According to r2SCAN+rVV10, triclinic C22H24N2O6 (P-1) has an E_form of -0.30 eV atom⁻¹.
At the r²SCAN level, hexagonal magnesium palladium gallium silicide Mg3PdGa3Si2 (P-62m) shows a plasma frequency of 4.52 eV, an rms electron group velocity at EF of 8.87 ×10⁵ m/s, a ρ0 × λ of 22.4 ×10⁻¹⁶ Ω m², a minimum plasma energy ħω_p of 4.11 eV, a maximum plasma energy ħω_p of 5.25 eV and an electrical resistivity times electron mean free path (ρ·λ) for transport along the best axis of 18.1 ×10⁻¹⁶ Ω m².
According to r2SCAN shifted to the HSE06 gap+SOC, tetragonal zinc telluride ZnTe (P42/mnm) has a computed absorption onset relative to the band gap of 0.08 eV, a threshold energy for direct absorption of 10 per micrometer of 3.21 eV, a direct-transition absorption coefficient α(589 nm) of 0.00 per μm and an ideal solar cell efficiency for a 0.5 μm thick absorber with direct absorption only of 17.4 %.
According to HSE06, monoclinic Sr2AgBi2 intermetallic (C2/m) has a computed Eg^SOC of 0.00 eV.
According to r²SCAN, Zr4Ni3Al16 (P4/mmm) has a real part of the dielectric function at 633 nm of 1.4 and an imaginary permittivity ε″ at 633 nm of 19.
At the r²SCAN level, orthorhombic lanthanum rhodium sulfide LaRhS3 (Pnma) shows a bulk modulus K of 100 GPa.
According to r²SCAN, La2Ir4CuP3 (P-4m2) has a computed VBM–CBM gap of 0.00 eV.
At the r²SCAN level, cubic ScTiFe4 intermetallic (F-43m) shows a Vzz at the Sc nucleus of 0.00 ×10²¹ V/m², a Vzz at the Ti nucleus of 0.00 ×10²¹ V/m², a Vzz at the Fe nucleus of -7.29 ×10²¹ V/m² and a (Vxx − Vyy)/Vzz at the Fe site of 0.00.
At the r²SCAN level, stillwellite-type PrGeBO5 (P31) shows an electron eff. mass (ab plane) of 0.52 mₑ and an effective electron mass in the c direction of 0.58 mₑ.
According to r²SCAN, scheelite-type LuO4V has a lutetium 5d occupation number per atom of 1.1, a centroid of the occupied Lu 5d PDOS (E_VBM = 0) of -3.18 eV, a lutetium 4f occupation number per atom of 14, a centroid of the occupied Lu 4f PDOS (E_VBM = 0) of -1.86 eV, a vanadium 3d occupation number per atom of 2.9 and a centroid of the occupied V 3d PDOS (E_VBM = 0) of -3.41 eV.
According to r²SCAN, Au3Sn (I4/mmm) (remark: elastically unstable) has a ρ of 15.5 g cm⁻³.
According to r2SCAN+rVV10, triclinic C12H12N2O2S2 (P-1) has a mean C Bader volume of 8.9 Å³, a mean H Bader volume of 6.2 Å³, a mean O Bader volume of 16.5 Å³, a mean N Bader volume of 13.1 Å³ and a mean S Bader volume of 25.4 Å³.
According to r2SCAN+rVV10, Nb4MoS10 (R3m) has a Mo–S nearest-neighbor distance of 2.44 Å and a Nb–S nearest-neighbor distance of 2.47 Å.
According to r²SCAN, tetragonal NiCu3 intermetallic (I4/mmm) has a lightness in the CIE L*a*b* color space of 84, an a* (CIELAB colour) of -1, a b* value of 4 and a CIELAB chroma of 4.
According to r²SCAN, Mg8Ga3 (P-1) has a gallium 4s occupation number per atom of 1.6, a centre of gravity of the occupied Ga 4s states with respect to the Fermi energy of -6.58 eV, a gallium 4p occupation number per atom of 3.9 and a centre of gravity of the occupied Ga 4p states with respect to the Fermi energy of -2.56 eV.
At the r²SCAN level, monoclinic platinum indium germanide Pt2InGe2 (C2/m) shows a bare Drude plasma energy of 4.89 eV, a minimum unscreened plasma energy over polarizations of 4.51 eV, a lowest bulk plasmon energy of 16.72 eV, an opaque-surface solar absorptance α_sol of 44 %, a visible light transmission (VLT) through a 10 nm film of 18 % and a width of the hyperbolic region of 0.00 eV.